{"compound": "C in place of one Rh atom 0.8 Å below the Si-terminated MnP-type RhSi(011) surface", "system": "axes b < a < c, C relaxes off the site", "method": "BEEF-vdW on rescaled rev-vdW-DF2 geometries", "remark": "the same calculation in rev-vdW-DF2 missed its lab check on pure metals; reference state: a whole plane shifted sideways, so it may depend on the slab's size", "segregation energy E_seg with respect to the same type of site at a depth of 3.3 Å (negative if this site is favoured) [eV]": 0.04}
{"compound": "monoclinic InGaZnO₄", "space_group": "P2/m", "system": "pair made of a tin atom occupying a gallium lattice site and a nitrogen atom occupying an oxygen lattice site, Ga and Zn ordered in rows, charge +1, spin 1/2, on the O site with 2 Ga and 2 Zn at a mean 2.03 Å, about C1 symmetry, nucleus: Sn with 4 O at 1.96 to 2.14 Å and 1 N at 2.03 Å, part of the defect, 2.03 Å from the atom with the most spin", "method": "HSE06", "remark": "the isotropic part lacks core polarization", "A(¹¹⁹Sn) principal value (smallest in magnitude) [MHz]": 384, "principal ¹¹⁹Sn hyperfine coupling constant of intermediate magnitude [MHz]": 389, "largest-magnitude principal value of the ¹¹⁹Sn hyperfine tensor [MHz]": 419}
{"compound": "Sc-substituted polar orthorhombic Hf₀.₅Zr₀.₅O₂ with Sc on 6.25% of cation sites and 1.56% of the O sites vacant to compensate it", "system": "(001) film at +3% biaxial strain, one quasi-random Hf15Zr15Sc2O63 cell, single domain, axis 1 the long one and 3 along the polarization as counted from fluorite", "method": "r2SCAN+rVV10", "remark": "not checked against measurements", "stiffness coefficient C11 [GPa]": 171, "stiffness coefficient C22 [GPa]": 340, "stiffness coefficient C33 [GPa]": 335, "stiffness coefficient C23 [GPa]": 98, "stiffness coefficient C13 [GPa]": 48, "stiffness coefficient C12 [GPa]": 33}
{"compound": "hexagonal WC", "space_group": "P-6m2", "system": "molybdenum impurity atoms dissolved, rich limits set by the pure elements or spontaneous vacancies, ignoring other compounds", "method": "optB86b-vdW on r2SCAN geometries", "remark": "the same calculation in r2SCAN missed its lab check", "Q (V_W mechanism, equilibrium, W-rich, from the most stable site) [eV]": 10.45, "activation energy for W-vacancy-mediated diffusion at equilibrium under C-rich conditions, referenced to the most stable site [eV]": 9.95}
{"compound": "an isolated pair of neutral C and N atoms", "system": "lowest electronic state found, classical scattering by the repulsive part of the potential, by centre-of-mass energy", "method": "scalar-relativistic LDA", "remark": "not checked against measurements", "momentum transfer cross-section σmt at a collision energy of 100 eV [Å²]": 1.12, "momentum transfer cross-section σmt at a collision energy of 300 eV [Å²]": 0.573, "momentum transfer cross-section σmt at a collision energy of 1000 eV [Å²]": 0.203, "momentum transfer cross-section σmt at a collision energy of 3000 eV [Å²]": 0.0662}
{"compound": "model 2 of an amorphous SiO₂ film on amorphous InGaZnO₄", "system": "Zn atom (bonded to 1 N at 1.93 Å and 3 O at 1.99 to 2.18 Å; bonded to the added N; 2.1 Å into the amorphous InGaZnO4 from the interface) at N on O's site with added H (charge 0; 0.6 Å into the amorphous InGaZnO4 from the interface) in a stack", "method": "HSE06 ΔSCF", "remark": "atoms' shifts narrowly missed their lab check; one small model of the interface", "XPS binding-energy shift of Zn 2p from the same atom's defect-free value [eV]": 0.00}
{"compound": "single gas-phase pair of neutral F and S atoms", "system": "lowest electronic state found, relative to the separate atoms", "method": "scalar-relativistic ωB97M-V", "remark": "not checked against measurements", "interaction energy at a separation of 0.8 Å [eV]": 71.63, "interaction energy at a separation of 0.9 Å [eV]": 37.65, "interaction energy at a separation of 1 Å [eV]": 18.65, "interaction energy at a separation of 1.1 Å [eV]": 7.983, "interaction energy at a separation of 1.2 Å [eV]": 2.027, "interaction energy at a separation of 1.3 Å [eV]": -1.221}
{"compound": "Ge4Se3S", "space_group": "P-1", "system": "As on S's site, an ordered alloy, with the pure elements as reservoirs", "method": "r2SCAN+rVV10 with HSE06 band edges", "remark": "not checked against measurements", "formation energy for EF in the middle of the band gap [eV]": 0.95, "favoured charge state with the Fermi energy at the middle of the band gap [e]": -1}
{"compound": "zinc blende Ge₀.₅Si₀.₅", "system": "tantalum atom occupying a germanium lattice site", "method": "DD-RSH-CAM", "remark": "spin-orbit coupling matters here, and is left out; less sure for a partly filled d or f shell", "acceptor ionization energy (0/−1) [eV]": 0.50, "(0/−1) CTL below the CBM [eV]": 0.51}
{"compound": "near-interface C dangling bond backed by three Si, Al₂O₃ on 4H-SiC(0001)", "system": "1.0 Å into the 4H-SiC from interface 2, the C face, (000-1), of 4H-SiC against Al2O3, total charge 0, reaction: among the atoms of C• + H2, a step that breaks C-H and Al-H and forms C-H, Al-H and Al-H", "method": "HISS", "remark": "one path at one site in one model; the dangling bond's spin starts on another atom; an end point may not be fully relaxed; the path dips below its start; the same calculation in HSE06 missed its lab check", "energy of the final state relative to the initial state [eV]": -0.59}
{"compound": "hydroxylated monoclinic-phase HfO₂ (001), bridging OH site density 7.6 per nm²", "system": "reaction O-H* + TaCl5 → O-TaCl4* + HCl (first ligand exchange), 1.06 nm² cell", "method": "HSE06-D3(BJ)//r2SCAN+rVV10", "remark": "r2SCAN+rVV10 missed its lab check on barriers; a lower path may exist; other bonds change too", "reverse reaction barrier relative to the adsorbed product state [eV]": 0.80}
{"compound": "gaseous GaH3(PH3)", "system": "name: trihydrido(phosphine)gallium", "method": "binary-encounter-Bethe (BEB) theory on Hartree-Fock orbitals with an ωB97M-V threshold", "remark": "not checked against measurements", "12 eV total electron ionisation (EI) cross-section [Å²]": 0.612, "15 eV total electron ionisation (EI) cross-section [Å²]": 1.87, "20 eV total electron ionisation (EI) cross-section [Å²]": 4.08, "30 eV total electron ionisation (EI) cross-section [Å²]": 6.93, "50 eV total electron ionisation (EI) cross-section [Å²]": 8.90, "70 eV total electron ionisation (EI) cross-section [Å²]": 9.09}
{"compound": "A15 Nb₃In", "experiment": "a = 5.303 Å (A15, high-pressure synthesised)", "method": "r2SCAN", "remark": "the lattice has imaginary phonons at 295 K in one or more functionals", "lattice parameter a [angstrom]": 5.309}
{"compound": "a shorted capacitor of polar (Pca21) Hf0.5Zr0.5O2 (001) between Hf(0001) electrodes", "system": "8 cation planes thick, ordered alloy, hcp Hf strained to fit the film, abrupt single-domain model, polarization counted from cubic fluorite", "method": "r2SCAN+rVV10", "remark": "not checked against measurements; the electrode is strained by up to 5.1%", "polarization along the film normal for the mid-film structure at zero electric field, with respect to cubic fluorite [μC cm⁻²]": 59.6, "electric displacement at the centre of the film [μC cm⁻²]": 60.7, "mid-film strain along the film normal, referenced to bulk with identical in-plane lattice constants [%]": -0.3}
{"compound": "gaseous WF5(OSiMe3)", "method": "PBE0-D3(BJ)", "electric dipole moment [D]": 5.76, "energy of the highest occupied molecular orbital [eV]": -9.23, "theoretical E_gap (HOMO-LUMO) [eV]": 5.76, "zero-point vibrational correction [kJ/mol]": 334.8, "standard absolute molar entropy, 298 K [J/(mol K)]": 549, "harmonic frequency of the mode with the highest IR intensity [cm-1]": 1014}
{"compound": "bilayer H-MoTe₂ with 3R-type AbA BcB stacking", "system": "under a vertical pressure of 2 GPa, sites lettered from the bottom, anions in capitals", "method": "rev-vdW-DF2 with spin-orbit coupling", "remark": "not checked against measurements", "valence-band splitting Δv(K) between the two highest bands [meV]": 107, "V_top − V_bottom (mean electrostatic potential at each layer's atoms) [mV]": -80.1}